First-principles data

Formula; Space group; Method; Total magnetic moment per atom [μB per atom]
CsKGeO3; C2/m, No. 12; r2SCAN; 0.00